r²SCAN predicts that an N vacancy with added H near the interface of Si3N4 on the polar faces of GaN (Ga-face GaN(0001)/Si3N4, interface no. 1, 1.4 Å on the GaN side) (remark: one site in one model; shallow levels aren't counted; the passivant doesn't stay bonded at the defect; the defect moves or rebonds away from this site; a charge that is stable in HSE06 wasn't tried in r2SCAN; its depth differs with its charge) has a thermodynamically stable charge state for EF at the GaN valence band maximum of 2 e and a lowest-energy charge state with the Fermi level at the GaN CBM of 0.00 e.